Calculated properties

HSE06 predicts that a defect pair of substitutional N and an interstitial O atom in diamond-cubic germanium (at the measured lattice, charge 0, spin 1/2, about C1 symmetry, nucleus: Ge with 3 Ge at 2.45 Å, with the most spin) (remark: the isotropic part lacks core polarization) has a ⁷³Ge Fermi contact hyperfine interaction of -189 MHz and a ⁷³Ge axial hyperfine parameter b (defined by A∥ = a + 2b) of -22.4 MHz.
r2SCAN on HSE06 geometries gives Y substituting for Si in zinc-blende SiGe (space group F-43m, no. 216) (an ordered alloy, charge 0, spin 1/2, about Cs symmetry, nucleus: Ge with 4 Si at 2.39 to 2.42 Å, 3.19 Å from the atom with the most spin, mean of 2 alike) (remark: sensitive to the k-mesh; rough, as it's sensitive to the k-mesh; the isotropic part lacks core polarization) a ⁷³Ge Fermi contact hyperfine interaction of -9.01 MHz and a ⁷³Ge axial hyperfine parameter b (defined by A∥ = a + 2b) of -0.90 MHz.
HSE06 gives Mg substituting for Ge in alpha-quartz germania (charge +1, spin 3/2, about C2 symmetry, nucleus: Ge with 4 O at 1.73 to 1.75 Å, 4.03 Å from the atom with the most spin, mean of 2 alike) (remark: a lower, rearranged state exists; the ground state is unsure; the isotropic part lacks core polarization) a ⁷³Ge Fermi contact hyperfine interaction of 4.69 MHz and a ⁷³Ge axial hyperfine parameter b (defined by A∥ = a + 2b) of -0.03 MHz.